Interstitial F next to interstitial F in InGaZnO4 in P2/m (with its cations ordered, net spin 1 μB at charge -1 and 0 μB at charge -2, in a metastable form at charge -2) was studied in HSE06 + one-dimensional multiphonon theory (remark: one charge is never the lowest (negative U); other routes probably dominate; such values missed their lab check badly, and real capture can be far faster), where its direct multiphonon hole capture cross-section at 150 K, charge state -2 equals 3.9e-16 cm², its direct multiphonon hole capture cross-section at 450 K, charge state -2 equals 9e-16 cm², its hole capture coefficient C$_{p}$ at 300 K by direct multiphonon capture, initial charge state -2 equals 4.2e-09 cm³/s and its apparent activation energy E$_{σ}$ for hole capture at charge -2, from the cross-section near 300 K equals 0.03 eV. Ga-site Au (Au$_\text{Ga}$) in CuAu-type In$_{0.5}$Ga$_{0.5}$As (net spin 0 μB at charge 0 and 1 μB at charge -1) was studied in HSE06 + one-dimensional multiphonon theory (remark: the spin is unsure; other routes probably dominate; depends on where the coupling is taken; such values missed their lab check badly, and real capture can be far faster), where its direct multiphonon hole capture cross-section at 150 K, charge state -1 equals 2.7e-20 cm², its direct multiphonon hole capture cross-section at 450 K, charge state -1 equals 5.8e-19 cm², its hole capture coefficient C$_{p}$ at 300 K by direct multiphonon capture, initial charge state -1 equals 3.2e-12 cm³/s and its apparent activation energy E$_{σ}$ for hole capture at charge -1, from the cross-section near 300 K equals 0.08 eV.